DFT (PBE) run on Si3Ge5 [P-43m, #215], (001)-plane biaxial strain: -1% finished: density = 4.175 g/cm³, mean distance to the nearest neighbour = 2.431 Å, shortest distance from Si to its first shell of neighbours = 2.426 Å, longest distance from Si to its first shell of neighbours = 2.426 Å, strain normal to the (001) plane = 0.702 %